DFT results

Within SevenNet-0 (machine-learned potential), tetragonal Pd<sub>4</sub>Au<sub>5</sub> [I4/mmm, #139] is found to have a volume of 16.9 Å³/atom. Within vdW-DF2, triclinic CaHfSiGeO<sub>7</sub> [P1, #1] is found to have an electron effective mass of 0.51 m_e. tetragonal Ta<sub>2</sub>MoPt [P4/mmm, #123] was studied in DFT-PBEsol (remark: without LO-TO splitting), where its highest zone-center phonon equals 233 cm-1. rhombohedral SbTiO<sub>3</sub> [R3m, #160] was studied in DFT-r2SCAN, where its volume equals 13.7 Å³/atom. Hf4MnFe3 [P4/mmm] was studied in revTPSS, where its magnetic moment equals 0.04 μB/atom. tetragonal NaClF [I4/mmm, #139] was studied in WC, where its formation energy equals -2.02 eV/atom. Within DFT-PBEsol, monoclinic SrMg<sub>5</sub>Sn<sub>2</sub>O [Cm, #8] is found to have a calculated band gap of 0.00 eV. Ti3MoCo2 [P-3m1] (on the lattice of Ti3MoRh2) was studied in DFT-r2SCAN (remark: doubtful), where its density of states within about 0.4 eV of the Fermi level equals 0.623 states/eV per atom, its spin polarisation near the Fermi level equals 22.20 % and its largest spin moment on one atom equals 1.372 μB. Within SevenNet-l3i5 (machine-learned potential), tetragonal Y<sub>2</sub>Mn<sub>3</sub>CoSi<sub>4</sub> [P-4m2, #115] is found to have a shear modulus (Hill average) of 63.12 GPa, a Young's modulus (Hill average) of 163.1 GPa, an elastic constant C11 of 205.2 GPa, an elastic constant C12 of 99.16 GPa, an elastic constant C13 of 95.12 GPa and an elastic constant C33 of 189.0 GPa. triclinic BeAu<sub>2</sub>SiTeSe<sub>3</sub> [P1, #1] was studied in DSH, where its calculated band gap equals 1.87 eV. Within DFT-r2SCAN, rhombohedral Cu<sub>6</sub>Ge [R-3m, #166] (at 2 GPa) is found to have a volume of 11.9 Å³/atom. rhombohedral BaAl<sub>2</sub>HfO<sub>6</sub> [R32, #155] was studied in DFT-PBEsol, where its lowest optical phonon at the zone centre (negative if imaginary) equals -238.5 cm⁻¹. Within DFT-HSE06, ilmenite-type ZnTiO<sub>3</sub> (+0.5% [0001] uniaxial strain) is found to have a calculated band gap of 4.83 eV. As measured, unstrained ZnTiO3 (R-3) has a band gap of 3.06 eV. Within GAM, tetragonal HfTaO<sub>4</sub> [P4/nmm, #129] (at 10 GPa) (remark: doubtful: the average over energy may be far from the value at the Fermi level itself, and can even change the other way) is found to have a density of states within about 0.4 eV of the Fermi level of 0.678 states/eV per atom. rhombohedral Pb<sub>5</sub>SnZnSe<sub>7</sub> [R3m, #160] (at 1.5 GPa) was studied in MACE-MPA-0 (machine-learned potential), where its volume equals 27.2 Å³/atom. Within DSH, rhombohedral Ac<sub>2</sub>SeH<sub>4</sub> [R-3m, #166] (lattice parameters set to Ac<sub>2</sub>SH<sub>4</sub> values) is found to have a calculated smallest direct gap of 3.935 eV.